Simulation summary

tetragonal Ru-Ni-Ag compound Ru2Ni3Ag (space group P4/mmm, No. 123) (at the lattice parameters of Fe2Ni3Ag) was studied in DFT-PBEsol, where its density of states within about 0.2 eV of the Fermi energy equals 1.244 states/eV per atom.
Within DFT-PBEsol, hexagonal indium nitride (In2N) (space group P63mc, No. 186) (at the lattice parameters of Sc2N) is found to have a density of states within about 0.2 eV of the Fermi energy of 0.225 states/eV per atom.
orthorhombic ordered HfZr0.5Ti0.5Si (space group Fmm2, No. 42) was studied in TM, where its density of states within about 0.2 eV of the Fermi energy equals 0.464 states/eV per atom.
cubic lanthanum yttrium oxide (La3YO) (space group Pm-3m, No. 221) (external pressure of 0.5 GPa) was studied in SCAN+rVV10, where its density of states within about 0.2 eV of the Fermi energy equals 0.757 states/eV per atom.
Within hybrid DFT (HSE06), tetragonal strontium iridium gallium nitride (Sr2IrGaN) (space group P4/mmm, No. 123) is found to have a density of states within about 0.2 eV of the Fermi energy of 0.504 states/eV per atom.
tetragonal strontium niobium oxide (SrNbO3) (space group I4/mcm, No. 140) was studied in rSCAN, where its density of states within about 0.2 eV of the Fermi energy equals 0.265 states/eV per atom.
tetragonal ordered ZrIn0.5Al0.5 (space group P4/mmm, No. 123) (+1% biaxial strain parallel to (100), zero out-of-plane strain) was studied in DFT-PBEsol, where its density of states within about 0.2 eV of the Fermi energy equals 0.699 states/eV per atom, its mean Fermi speed equals 3.981 10⁵ m/s, its energy relative to the unstrained structure equals 3.065 meV atom⁻¹ and its mean in-plane stress (negative in compression) equals 2.392 GPa.
rhombohedral sodium silver bromide (NaAgBr6) (space group R-3, No. 148) was studied in r²SCAN+SOC, where its density of states within about 0.2 eV of the Fermi energy equals 0.816 states/eV per atom.
Within r²SCAN-L, orthorhombic titanium palladium silicide (TiPdSi2) (space group Pmn21, No. 31) is found to have a density of states within about 0.2 eV of the Fermi energy of 0.420 states/eV per atom.
tetragonal Y-Zr-Ir-Al compound YZrIr2Al (space group I-4m2, No. 119) ([001] axis strained uniaxially by -2.4%) was studied in HSEsol+SOC, where its density of states within about 0.2 eV of the Fermi energy equals 0.527 states/eV per atom and its uniaxial stress (+ tensile, − compressive) equals -3.319 GPa.
Within DFT (LDA), cubic Mg-Sc-Au compound MgScAu2 (space group Fm-3m, No. 225) is found to have a density of states within about 0.2 eV of the Fermi energy of 0.491 states/eV per atom and a mean Fermi speed of 7.395 10⁵ m/s.
Within DFT-PBEsol, cubic Cu-Sn compound CuSn2 (space group Fm-3m, No. 225) (remark: doubtful) is found to have a density of states within about 0.2 eV of the Fermi energy of 0.478 states/eV per atom and a mean Fermi speed of 10.98 10⁵ m/s.
Within DFT-PBEsol, WCo2 (space group Immm) is found to have a density of states within about 0.2 eV of the Fermi energy of 1.287 states/eV per atom, a mean Fermi speed of 2.548 10⁵ m/s, a spin polarisation near the Fermi level of -28.61 % and a largest local magnetic moment (spin contribution) of 0.458 μB.
Within DFT (LDA), orthorhombic V-Mo-Ir-Rh compound VMoIrRh (space group Pmmm, No. 47) is found to have a density of states within about 0.2 eV of the Fermi energy of 0.846 states/eV per atom and a mean Fermi speed of 5.134 10⁵ m/s.
Within PBEsol+SOC, tetragonal Ti-Ag compound TiAg2 (space group I4/mmm, No. 139) is found to have a density of states within about 0.2 eV of the Fermi energy of 0.612 states/eV per atom, a largest local magnetic moment (spin contribution) of 0.382 μB and a maximum absolute m_orb over all atomic sites of 0.007 μB.
orthorhombic strontium copper oxide (Sr2CuO3) (space group Immm, No. 71) ((001)-plane biaxial strain: +2.4%) was studied in LAK, where its density of states within about 0.2 eV of the Fermi energy equals 0.113 states/eV per atom.
Within DFT-PBEsol, W3TiC4 (space group Cmmm) is found to have a density of states within about 0.2 eV of the Fermi energy of 0.423 states/eV per atom.
In2GaBSb2As2 (space group Pmm2) (on the lattice of In2GaBSb2P2) was studied in DFT (r2SCAN), where its density of states within about 0.2 eV of the Fermi energy equals 0.085 states/eV per atom.
Within DFT-PBEsol, SnPbSi (space group Imm2) (on the lattice of SnGeSi) is found to have a density of states within about 0.2 eV of the Fermi energy of 0.194 states/eV per atom.
Within DFT (LDA), orthorhombic ordered Hf0.25Ti0.75N (space group Pmm2, No. 25) is found to have a density of states within about 0.2 eV of the Fermi energy of 0.343 states/eV per atom.
Within hybrid DFT (HSE06), orthorhombic ordered Sn1.5Si1.5Pb (space group Amm2, No. 38) is found to have a density of states within about 0.2 eV of the Fermi energy of 0.060 states/eV per atom.
Within hybrid DFT (HSE06), ZrAuGe2 (space group P4/nmm) is found to have a density of states within about 0.2 eV of the Fermi energy of 0.351 states/eV per atom, a Voigt–Reuss–Hill shear modulus of 56.61 GPa, a Young's modulus (Voigt–Reuss–Hill average) of 147.9 GPa, an elastic tensor component C11 of 185.1 GPa, an elastic tensor component C12 of 123.5 GPa and an elastic tensor component C13 of 89.40 GPa.
monoclinic titanium platinum germanide (TiPt2Ge3) (space group Pm, No. 6) was studied in MS-PBEl, where its density of states within about 0.2 eV of the Fermi energy equals 0.506 states/eV per atom.
Within TM, tetragonal Ti-W-In compound Ti2WIn (space group P4/mmm, No. 123) ([110] axis strained uniaxially by +2%) is found to have a density of states within about 0.2 eV of the Fermi energy of 0.612 states/eV per atom, a mean Fermi speed of 3.512 10⁵ m/s, an energy relative to the unstrained structure of 4.217 meV atom⁻¹ and a uniaxial stress (+ tensile, − compressive) of 4.293 GPa.
tetragonal W-Cu-Ni compound WCuNi2 (space group I-4m2, No. 119) was studied in DFT (LDA), where its density of states within about 0.2 eV of the Fermi energy equals 0.948 states/eV per atom and its mean Fermi speed equals 2.177 10⁵ m/s.
tetragonal Ni-Au-Sn compound Ni4AuSn3 (space group P4/mmm, No. 123) was studied in HSE12s+SOC, where its density of states within about 0.2 eV of the Fermi energy equals 0.281 states/eV per atom.
Within WC, tetragonal cobalt palladium platinum nitride (CoPdPt2N) (space group P4/mmm, No. 123) (at the lattice parameters of CoPdNi2N) is found to have a density of states within about 0.2 eV of the Fermi energy of 1.106 states/eV per atom, a spin polarisation near the Fermi level of -43.24 % and a largest local magnetic moment (spin contribution) of 1.353 μB.
Within hybrid DFT (HSE06), rhombohedral gold indium tin antimonide (Au2InSnSb2) (space group R3m, No. 160) is found to have a density of states within about 0.2 eV of the Fermi energy of 0.358 states/eV per atom.
Within DFT-PBEsol, Sr2CaMg3 (space group P4/mmm) is found to have a density of states within about 0.2 eV of the Fermi energy of 0.869 states/eV per atom, an orientationally averaged unscreened plasma frequency of 4.398 eV, a bare in-plane plasma frequency ωp,ab of 4.456 eV, a c-axis unscreened plasma energy of 4.282 eV, a product of resistivity and electron mean free path, averaged over directions of 14.56 10⁻¹⁶ Ω m² and a ρ0λ within the basal plane of 14.35 10⁻¹⁶ Ω m².
Within HSE06+D3(BJ), rhombohedral scandium nitride (Sc5N4) (space group R-3m, No. 166) is found to have a density of states within about 0.2 eV of the Fermi energy of 0.283 states/eV per atom.
tetragonal tungsten boride (W2B) (space group I4/mcm, No. 140) was studied in HSE12s, where its density of states within about 0.2 eV of the Fermi energy equals 0.438 states/eV per atom.
Within BEEF-vdW, rhombohedral Sc-Au-Al compound Sc2AuAl3 (space group R-3m, No. 166) is found to have a density of states within about 0.2 eV of the Fermi energy of 0.803 states/eV per atom.